Calculated properties

Formula  Space group  System  Method  Remark  Result
La,P co-doped antipolar orthorhombic Pbca Hf0.5Zr0.5O2 with 3.12% La and 3.12% P on the cation sites  -  no applied stress, one SQS realization with cell contents Hf15Zr15LaPO64  r2SCAN+rVV10  not checked against measurements  relative energy (polar Pca2_1 phase = 0) 7.0 meV per formula unit
HCl* dissociation to Cl* + H* on Si-terminated Mo3Si(110) at a preadsorbed C density of 8.9 nm⁻²  -  1.35 nm² surface supercell  rev-vdW-DF2  the surface itself rearranges; may include a further rebuilding of the surface  length of the breaking Cl-H bond in the transition state 1.56 Å; absolute value of the transition-state imaginary frequency, frozen slab 758 cm-1; transition-state net Bader charge of the adsorbate -0.33 e; zero-point energy contribution to the forward activation barrier -0.12 eV
bare Cu(110) surface  -  ordered monolayer of the carboxylic acid C9H18O2 (R-COOH → RCOO* + ½ H2, R = octyl)  optB88-vdW on rev-vdW-DF2 geometries  not checked against measurements; a thicker slab binds a little more weakly; a small difference, which magnifies errors  reaction energy ΔE_r per molecule inserted into the monolayer (from 3.72 to 4.46 molecules/nm², negative if downhill) -2.2 eV; reaction energy ΔE_r per molecule inserted into the monolayer (from 4.46 to 5.58 molecules/nm², negative if downhill) -2.0 eV
ordered Hf0.5Zr0.5O2  No. 7  Cr_Hf defect, total magnetic moment 1 μB for q = +1 and 2 μB for q = 0  HISS  such values missed their lab check  emission FWHM at 0 K for electron capture in charge state +1 0.57 eV
a-In–Ga–Zn–O with cation ratio In:Ga:Zn = 1:3:6  -  O atom (bonded to 1 In and 3 Zn at 1.92 to 2.13 Å), non-defective cell, melt-quench realization 5  HSE06 on r2SCAN geometries  such values missed their lab check; a learned potential made the glass  ¹⁷O quadrupolar coupling constant C_Q -1.96 MHz
GaN(0001) with Cl at three quarters of a monolayer relative to the top Ga layer  -  ligand transfer Cl* + H(Me2amd) → Me2amd* + HCl (Me2amd = N,N'-dimethylacetamidinate), which hands Me2amd to a top Ga atom (originally bonded to 3 N and 2 Cl), surface unit cell of 1.05 nm²  HSE06-D3(BJ)//r2SCAN+rVV10  not checked against measurements; the polar slab has an unscreened field  binding energy of the reactant on the surface before reaction (negative if bound) -0.50 eV; ΔE (separated reactants → separated products) 0.28 eV; energy change from the separated reactants to the products as adsorbed, desorption not included 0.56 eV; reaction energy with the surface in its lowest-energy configuration found, separated reactants to separated products 0.15 eV
Ti diffusion along the Σ11 [1-10] symmetric tilt boundary with a (332) boundary plane in fcc Al  -  -  r2SCAN meta-GGA  this method missed its lab check  energy difference between substitutional Ti and the most stable state of Ti there 0.00 eV; energy of the Ti_Al–V_Al pair relative to the most stable Ti state there 0.52 eV; relative stability of the Ti interstitial/interstitialcy (energy above the lowest-energy Ti state there) 0.55 eV
regular Hf atom (as a self-trapping site) near the interface of HfO2/SiO2 on Si0.75Ge0.25(001) strained to Si  -  0.7 Å into the amorphous SiO2 from interface 2, the first interface of SiO2 with HfO2, at a site bonded to 5 O, Fermi level at the VBM of Si0.75Ge0.25  r2SCAN meta-GGA  one site in one model; not checked against measurements  charge-state 0 formation energy measured from the as-built neutral site 0.00 eV; charge-state -1 formation energy measured from the as-built neutral site 1.12 eV
an extra Rh atom in amorphous GeSe2  -  charge +3, Fermi level at mid-gap, mean over cells' lowest sites  DD-PBE0 on r2SCAN geometries  not checked against measurements; a learned potential made the glass; the guest binds to a flaw of the glass in some cells; the glass settled further in some cells  solution energy with a gas-phase Rh atom as reference -2.88 eV
a-InZnO (In:Zn = 1:3)  -  O atom (bonded to 2 In and 2 Zn; 3.41 Å from the defect) at an O vacancy (charge +2; the missing O was bonded to 1 In and 3 Zn; nearest metals Zn at 2.1 Å, Zn at 2.1 Å, In at 2.5 Å, Zn at 2.8 Å and In at 3.3 Å)  r2SCAN meta-GGA  not checked against measurements; a learned potential made the glass; without the cell's charged background, about 0.2 eV higher per unit of positive charge; with the core hole its sign may differ  O 1s binding energy shift in the initial-state approximation, relative to the O mean in the pristine film -0.15 eV; initial-state ΔBE(O 1s) vs. the same atom without the defect -0.11 eV
hexagonal La2O3  P-3m1  F on O's site next to Y on La's site, in its lowest form at each charge  HSE06 hybrid DFT  not checked against measurements  lowest eigenvalue of the elastic dipole tensor in charge state -1, with the Fermi level at the VBM (positive for lattice expansion) 3.2 eV; intermediate principal value of the elastic dipole tensor (positive = expansive) for charge state -1, Fermi level at the VBM 6.3 eV; largest elastic dipole eigenvalue at charge -1, Fermi energy at the valence-band maximum (positive if the lattice expands) 8.1 eV
bulk solid ZrF4  C2/c  etch reaction ZrF4(s) + H2O(g) → ZrF3(OH)(g) + HF(g)  r2SCAN+rVV10  -  overall reaction energy, normalised to the number of atoms removed 3.12 eV
perovskite (KTaO3)_8 containing 1 substitutional Na at K positions  -  under stress-free conditions  HSE06 on r2SCAN+rVV10 geometries  not checked against measurements  energy measured from the phase-separated perovskites 0.875 KTaO3 + 0.125 NaTaO3 10.2 meV per formula unit
amorphous In-Zn oxide (In:Zn = 5:1)  -  H atom (of a hydroxyl; nearest O at 1.026 and 1.53 Å; its O has Zn at 1.98 Å (which has 4 O), Zn at 2.12 Å (5 O), In at 2.21 Å (6 O)) at interstitial H (charge +1; as a hydroxyl; nearest metals Zn at 2.5 Å, Zn at 2.5 Å, In at 2.7 Å, In at 2.7 Å and In at 2.8 Å)  HSE06 on r2SCAN geometries  such values missed their lab check, which had only other elements; a learned potential made the glass  electric quadrupole coupling constant C_Q of the ²H nucleus 0.138 MHz; asymmetry parameter η of the electric field gradient tensor 0.05
Cu substituting for Al at the coincidence interface of NiAl(110) with Si-terminated 3C-SiC(111)  -  most open Al site, solute density 1/1.16 nm⁻², coincidence cell 10:14, twist 10.9°, ε(SiC) = 1.4%, -0.6%  r2SCAN meta-GGA  not checked against measurements; an idealized interface, with no sites tried inside the SiC  energy change on moving the solute from a substitutional site in bulk NiAl to the segregation site -0.25 eV
amorphous In-Ga-Zn oxide (In:Ga:Zn = 3:2:1)  -  O atom (bonded to 1 In, 2 Ga and 1 Zn; 3.86 Å from the defect) at interstitial H (charge -1; as H on metal; nearest metals Ga at 1.7 Å, Ga at 1.9 Å, Ga at 2.8 Å, Ga at 2.9 Å and In at 3.3 Å)  r2SCAN meta-GGA  not checked against measurements; a learned potential made the glass; usually not the lowest form at this charge; without the cell's charged background, about 0.2 eV higher per unit of positive charge; with the core hole its sign may differ  O 1s binding energy shift in the initial-state approximation, relative to the O mean in the pristine film 0.20 eV; initial-state ΔBE(O 1s) vs. the same atom without the defect -0.26 eV